Relaxed structures from a DFT study of the aqueous cleavage of the Si-N bond of Si(NHSiH3)3-NH2 (a cluster model of silicon nitride) by two HF; 3 further explicit waters, its parts already together

They can include metastable forms and fragments. Learned potentials proposed many of the starting structures.

An intermediate (2 F, 22 H, 4 N, 3 O and 4 Si atoms, singlet), relaxed in B3LYP-D4 in a continuum of water:
35
pbc="F F F"
Si -1.372 -1.723 2.821
N -0.044 -1.138 1.874
Si 0.017 -1.009 0.16
N 0.544 -2.166 -1.001
Si -0.411 -3.417 -1.728
N -0.574 0.595 -0.553
Si -2.265 0.729 -1.169
N 1.814 -0.224 0.247
F -1.6 -1.624 0.051
F -0.277 2.68 1.032
O 1.567 1.542 -2.214
O 1.819 1.87 2.308
O 1.122 3.844 -0.822
H -2.604 -0.908 2.668
H -1.722 -3.135 2.526
H -0.943 -1.645 4.243
H 0.763 -0.835 2.416
H 1.525 -2.172 -1.273
H 0.506 -4.189 -2.608
H -0.993 -4.356 -0.736
H -1.52 -2.895 -2.566
H -0.449 1.387 0.156
H -3.195 0.621 -0.033
H -2.493 -0.29 -2.209
H -2.346 2.083 -1.764
H 2.515 -0.929 0.498
H 0.552 3.456 -0.099
H 1.891 0.526 0.961
H 1.451 1.651 -3.17
H 0.086 0.879 -1.312
H 0.979 2.218 1.894
H 0.565 4.504 -1.262
H 2.11 0.185 -0.648
H 1.446 2.444 -1.821
H 1.537 1.442 3.131

An intermediate (2 F, 22 H, 4 N, 3 O and 4 Si atoms, singlet), relaxed in B3LYP-D4 in a continuum of water:
35
pbc="F F F"
Si -1.799 -0.065 -1.963
N -1.19 -0.056 -0.35
Si -0.015 1.047 0.294
N -0.466 2.575 0.991
Si -0.676 4.064 0.146
N 1.689 0.593 0.228
Si 2.808 1.245 -0.933
N -0.181 0.178 2.078
F 0.228 -3.078 -1.91
F 0.123 1.806 -1.272
O 1.633 -2.213 -0.181
O -0.067 -2.788 1.842
O -1.783 -3.649 -0.108
H -2.529 1.181 -2.319
H -0.768 -0.28 -3.01
H -2.771 -1.19 -2.053
H -1.543 -0.805 0.24
H -0.656 2.625 1.99
H -1.727 4.011 -0.904
H -1.101 5.076 1.152
H 0.564 4.57 -0.498
H 2.132 0.393 1.126
H 2.842 2.729 -0.992
H 2.543 0.726 -2.295
H 4.162 0.785 -0.521
H 0.09 -3.476 2.505
H -1.113 0.332 2.476
H 0.485 0.546 2.764
H 0.858 -2.664 -1.184
H 1.645 -1.218 -0.145
H 1.134 -2.476 0.637
H -0.773 -3.137 1.241
H -0.05 -0.847 2.049
H -1.173 -3.462 -0.853
H -2.551 -3.078 -0.266
